Calculated properties

At the PBEsol level, monoclinic (P21/c) ZrO2 where V occupies 6.25% of the cation sites and N occupies 3.12% of the anion sites (unstressed, disorder represented by a single Zr30V2O62N2 quasirandom cell) (remark: not checked against measurements) shows an energy relative to the polar orthorhombic Pca2_1 phase of -55.2 meV per formula unit.

At the PBEsol ΔSCF on r2SCAN+rVV10 geometries level, an O atom (in C2H5O; bonded to C, and to Si of the surface) of reacted Si(OEt)4 (split into C6H15FO3Si (with F from the slab, with no bond to the surface) and C2H5O (on Si)) on 2×1-reconstructed Si(100) slab with both atoms of every dimer singly F-terminated (adsorption density 0.85 nm⁻²) (remark: its lab check passed, but had no case like this; other products may be lower) shows an EB(O 1s) (adsorbate-free surface E_vac = 0, calibrated to one experimental line) of 537.36 eV.

According to optB88-vdW on rev-vdW-DF2 geometries, an ordered monolayer of the alcohol C10H5F17O (R-OH → RO* + ½ H2, R = 1H,1H,2H,2H-perfluorodecyl) on clean Rh(111) (surface density 2.3 molecules per nm², 1 in each cell) (remark: not checked against measurements; noisy by about 0.05 eV) has a work function Φ of the uncoated substrate of 5.47 eV.

According to HSE06 on r2SCAN+rVV10 geometries, polar orthorhombic (Pca21) ZrO2 with Mg on 6.25% of the cation sites and compensating vacancies on 3.12% of the O sites (clamped to the polar phase's (001) plane at -2% biaxial strain, in its own lowest orientation, one quasi-random Zr30Mg2O62 cell) (remark: not checked against measurements) has a relative energy ΔE (vs. monoclinic film) of 27.7 meV per formula unit.